Compound & Symmetry & Case & Functional & Result \\
\hline
PdNiGe & P4/nmm & Bi-on-Ni substitution, 1/8 substitution & r2SCAN+rVV10 & density of states N(E) averaged over approximately E$_{F}$ ± 0.4 eV 0.448 states/eV per atom \\
LaYPd$_{2}$ & P4/mmm & - & vdW-DF2 & density of states N(E) averaged over approximately E$_{F}$ ± 0.4 eV 0.839 states/eV per atom \\
NbSn2Se2S4 & C2/m & - & DFT (LDA) & density of states N(E) averaged over approximately E$_{F}$ ± 0.4 eV 0.332 states/eV per atom \\
trivanadium tetrasulfide (V$_{3}$S$_{4}$) & P6$_{3}$/m & C-on-S substitution (4-fold site), 1/16 substitution & DFT (LDA) & density of states N(E) averaged over approximately E$_{F}$ ± 0.4 eV 0.605 states/eV per atom \\
IrCuIn$_{4}$ & P4/mmm & neutral In antisite on the Cu site, 24-atom supercell & SOGGA & density of states N(E) averaged over approximately E$_{F}$ ± 0.4 eV 0.424 states/eV per atom \\
La5YP2As4 & C2/m & - & DFT (r2SCAN) & density of states N(E) averaged over approximately E$_{F}$ ± 0.4 eV 0.086 states/eV per atom; ΔH$_{mix}$ relative to La$_{3}$PAs$_{2}$ (Immm) and Y$_{3}$PAs$_{2}$ (Immm) 13.80 meV atom⁻¹ \\
D022 titanium trialuminide & I4/mmm & vanadium-on-Al substitution (site 2 of 2), 1/27 substitution & optPBE-vdW & density of states N(E) averaged over approximately E$_{F}$ ± 0.4 eV 0.527 states/eV per atom \\
SrIrSi & P4/nmm & neutral Si antisite on the Ir site, 24-atom supercell & hybrid DFT (HSE06) & density of states N(E) averaged over approximately E$_{F}$ ± 0.4 eV 0.399 states/eV per atom \\
In3N2As & P3m1 & C substituting for N (site 1 of 2), 1 in 8 & r2SCAN+D3(BJ)-ATM & density of states N(E) averaged over approximately E$_{F}$ ± 0.4 eV 0.108 states/eV per atom \\
1T-silicon ditelluride & - & - & rVV10 & density of states N(E) averaged over approximately E$_{F}$ ± 0.4 eV 0.537 states/eV per atom \\
La3Pt3Ge & P-1 & neutral La vacancy (7-fold site), 28-atom cell & DFT (r2SCAN) & density of states N(E) averaged over approximately E$_{F}$ ± 0.4 eV 0.650 states/eV per atom \\
YRuSn3 & I4mm & Ta substituting for Y, 1 in 5 & DFT (r2SCAN) & density of states N(E) averaged over approximately E$_{F}$ ± 0.4 eV 0.445 states/eV per atom \\